Simulation summary

We ran PBEsol on HSE06 geometries on Mg on C's site next to a vacancy of C in C [Fd-3m] (charge -3, spin 1/2, about Ci symmetry, nucleus: C with 4 C at 1.53 to 1.55 Å, 2.42 Å from the atom with the most spin, mean of 2 alike) (remark: not a gapped ground state in this method) and found that its isotropic HFCC for ¹³C is 7.62 MHz, its ¹³C anisotropic hyperfine parameter b (A∥ = a + 2b) is 1.46 MHz and its net unpaired spin inside the atomic Voronoi polyhedron is 0.011 electrons.
When the transition state for O diffusion into Al-terminated RuAl(100) (O adlayer at 5.6 atoms nm⁻², 4 per cell, its weakest-bound atom between the most stable site no deeper than 2.15 Å and the most stable site 2.15–4.3 Å deep, other adatoms left on the surface) is calculated with rev-vdW-DF2 (remark: the saddle leads to a state with another adatom moved), the O height above the topmost atoms of the clean surface is -1.57 Å, the shortest O–Al distance is 1.78 Å, the shortest O–Ru distance is 1.93 Å, the r(O···O) to the closest other O in the layer is 4.08 Å and the net Bader charge of O is -1.17 e.
When a Ga atom (bonded to 4 O and 1 H; to 4 O without the defect; 2.00 Å from the defect) at interstitial H (charge -1; as H on metal; nearest metals Ga at 1.7 Å, Ga at 2.0 Å, In at 3.1 Å, In at 3.1 Å and In at 3.3 Å) in amorphous In-Ga oxide (In:Ga = 1:1) is calculated with DFT (r2SCAN) (remark: not checked against measurements; a learned potential made the glass; usually not the lowest form at this charge; without the cell's charged background, about 0.2 eV higher per unit of positive charge; with the core hole its sign may differ), the initial-state gallium 1s core-electron binding energy minus its mean value in the film without defects is 0.11 eV and the initial-state Ga 1s core-level binding energy shift relative to the same atom in the defect-free structure is -0.10 eV.
We ran RPBE on rescaled r²SCAN geometries on a free-standing 3.07 nm thick (100) film of cubic cobalt silicide CoSi [P213] (56 layers of atoms, each face ending in cobalt and silicon, cut 1.32 Å above the Co/Si layer beneath) (remark: functionals differ widely on its moments) and found that its largest atomic moment, m_max is 0.82 μB, its lowest signed atom-resolved magnetic moment (positive along the largest moment) is -0.03 μB and its summed site magnetic moments Σm_i per 56-atom cell is 2.82 μB.
When an N atom (bonded to H, C and N; donating an H bond to O) of intact adsorbed 1,2,4-triazole on (001)-oriented anatase TiO2 after surface hydroxylation (4.7 × 10¹⁴ terminal OH groups/cm²) (coverage 0.78 × 10¹⁴ cm⁻²) is calculated with r²SCAN ΔSCF on r²SCAN+rVV10 geometries (remark: not checked against measurements; the real surface's full reconstruction is left out), the core-level N 1s binding-energy shift (relative to N bonded to H, C and N in gaseous triazole) is -0.77 eV, the initial-state part of the N 1s shift (relative to N bonded to H, C and N in gaseous triazole) is 0.71 eV and the final-state (screening) part of the N 1s shift (relative to N bonded to H, C and N in gaseous triazole) is -1.48 eV.
When CH3CCH adsorbed on Ir(100) is calculated with RPBE//rev-vdW-DF2 (remark: the same calculation in rev-vdW-DF2 missed its lab check), the adsorption energy, with more negative values meaning stronger binding is -2.73 eV and the energy of formation from CH4(g) and H2(g) is 2.23 eV.
When the ligand transfer F* + Al(C2H5)3 → C2H5* + AlF(C2H5)2, which hands C2H5 to a top Hf atom (originally bonded to 5 F and 1 O) on amorphous HfO2 with 6.7 F per nm² (1.19 nm² cell) is calculated with ωB97M-V//r²SCAN+rVV10 (remark: not checked against measurements; one patch of a glass that a learned potential made; the surface is metastable, as it has a lower form), the energy of the deepest well located, relative to the separated reactants is -1.97 eV and the ΔE_reaction, most strongly bound state found to noninteracting products is 2.10 eV.
When an O-site vacancy neighboring a Zr-site vacancy in hafnium zirconium oxide HfZrO4 [Pc] (at an O site coordinated by 2 Hf and 1 Zr (mean distance 2.11 Å), magnetic moment 0 μB in charge state +2 and 1 μB in charge state +1, metastable configuration in charge state +2) is calculated with HISS (remark: a lower electronic state was found; the host itself traps this carrier about as well; this method missed its lab check), the (2+/1+) charge transition level above the VBM is 0.24 eV and the (2+/1+) charge transition level below the CBM is 6.25 eV.
When Si on C's site next to interstitial O in 4H-SiC [P63mc] (4H polytype, charge +1, spin 1/2, on the quasi-cubic site of C, about C1 symmetry, nucleus: Si with 1 O at 1.63 Å and 3 Si at 2.12 to 2.28 Å, part of the defect and with the most spin) is calculated with hybrid DFT (HSE06) (remark: this charge is never the stable one), the net unpaired spin inside the atomic Voronoi polyhedron is 0.338 electrons, the net s-electron spin within the atom's projector augmented-wave sphere is 0.010 electrons, the p-projected spin magnetization within the atom's PAW sphere is 0.159 electrons and the d contribution to the site's PAW-sphere spin magnetisation is 0.011 electrons.
We ran r²SCAN molecular dynamics on the recoil ejection of I from the surface of clean Cu(111) surface after addition of 6.1 I/nm² (outermost I atom with 3 I-Cu bonds to the surface, 3.1 eV recoil along the outward surface normal, 0.66 nm² cell, 0 K, single trajectory) (remark: may be off, as the trajectory didn't conserve energy well) and found that its atomic-sphere magnetic moment of the I at t = 24.77 fs is 0.00 μB, its atomic-sphere magnetic moment of the I at t = 53.92 fs is 0.00 μB, its atomic-sphere magnetic moment of the I at t = 88.52 fs is 0.00 μB, its atomic-sphere magnetic moment of the I at t = 124.4 fs is 0.00 μB, its atomic-sphere magnetic moment of the I at t = 178.2 fs is 0.00 μB and its atomic-sphere magnetic moment of the I at t = 237.99 fs is 0.00 μB.
We ran optB88-vdW//rev-vdW-DF2 on SiH3 on the Si-terminated IrSi(011) surface (axes b < a < c) with a precoverage of 15.3 Si per nm² (1.57 nm² of surface per periodic cell) (remark: the same calculation in rev-vdW-DF2 missed its lab check on clean surfaces; the layer is metastable) and found that its energy of formation from SiH4(g) and H2(g) is -0.93 eV.
When an O atom (bonded to 1 In and 3 Zn; 3.28 Å from the defect) (the lower in coupling of 2 such) at an O vacancy with one H 3.7 Å away (charge -1; as H on metal; the missing O was bonded to 4 Zn; the metals nearest to the vacant site are Zn at 1.3 Å, Zn at 1.7 Å, Zn at 1.7 Å, Zn at 2.8 Å and In at 3.3 Å) in indium zinc oxide (amorphous, 1 In per 3 Zn) is calculated with DFT (r2SCAN) (remark: such values missed their lab check; a learned potential made the glass; it may ionize in a larger cell; metals trap two of the electrons, and in HSE06 such forms are almost never as stable as charge +1; includes a lasting rearrangement of the glass), the NQCC C_Q for ¹⁷O is -2.87 MHz and the EFG asymmetry parameter η is 0.66.